DFT results

NiPdSi<sub>2</sub> [P2<sub>1</sub>/m], at 6 GPa / LDA / near-Fermi-level density of states (DOS, window half-width ≈ 0.2 eV): 0.311 states/eV per atom
BaO<sub>2</sub>Ta [C2/m] / HSE06 / near-Fermi-level density of states (DOS, window half-width ≈ 0.2 eV): 0.541 states/eV per atom / Fermi-surface average of v<sub>F</sub>: 4.654 10⁵ m/s
Cu<sub>3</sub>NbTi<sub>2</sub> [Amm2] / PBEsol / near-Fermi-level density of states (DOS, window half-width ≈ 0.2 eV): 0.778 states/eV per atom
Zr2Ti2IrCu [P4/mmm] / r2SCAN+SOC / near-Fermi-level density of states (DOS, window half-width ≈ 0.2 eV): 0.509 states/eV per atom
ReSSe [Cm] / BEEF-vdW / near-Fermi-level density of states (DOS, window half-width ≈ 0.2 eV): 0.265 states/eV per atom
Sb<sub>2</sub>ZnZr<sub>6</sub> [P-62m] / vdW-DF2 / near-Fermi-level density of states (DOS, window half-width ≈ 0.2 eV): 0.708 states/eV per atom
Pd<sub>2</sub>Ta<sub>5</sub> [I4/mmm] / WC / near-Fermi-level density of states (DOS, window half-width ≈ 0.2 eV): 0.839 states/eV per atom
TiPdNi4 [F-43m] / r2SCAN / near-Fermi-level density of states (DOS, window half-width ≈ 0.2 eV): 0.959 states/eV per atom
NZr<sub>6</sub> [P-31m] / r2SCAN / near-Fermi-level density of states (DOS, window half-width ≈ 0.2 eV): 0.770 states/eV per atom
NbPtS<sub>2</sub>Se<sub>2</sub> [Pm] / LDA / near-Fermi-level density of states (DOS, window half-width ≈ 0.2 eV): 0.523 states/eV per atom
I<sub>6</sub>PbPd [R-3m], +1.5% biaxial strain in the (0001) plane / LAK (remark: doubtful: the average over energy may be far from the value at the Fermi level itself, and can even change the other way) / near-Fermi-level density of states (DOS, window half-width ≈ 0.2 eV): 0.326 states/eV per atom
SSeTa, two-dimensional (2D) nanosheet, on the lattice of MoSSe / r2SCAN / near-Fermi-level density of states (DOS, window half-width ≈ 0.2 eV): 0.778 states/eV per atom